1. Au$_{5}$Cu$_{3}$ (space group I4/mmm, tetragonal), -2.4% uniaxial deformation along [110]: GGA-PBE calculated band gap 0.00 eV